Compound & Symmetry & Case & Theory & Result \\
\hline
Y₂AlF₉ & P-3m1 & - & DFT (r2SCAN) & Fröhlich α (electrons) 4.96; polaron binding energy E_pol (electron) 272 meV; polaronic electron mass 2.5 m₀; Fröhlich polaron coupling constant for holes 14.6; average ħω_LO 51 meV \\
Zn₂Ge₂AsP₃ & C2 & p-type carriers & HSE06+SOC & thermopower S with 1e+18 carriers/cm³ at 300 K 445 μV K⁻¹; thermopower S with 1e+19 carriers/cm³ at 300 K 264 μV K⁻¹; thermopower S with 1e+20 carriers/cm³ at 300 K 120 μV K⁻¹; thermopower S with 1e+21 carriers/cm³ at 300 K 41 μV K⁻¹ \\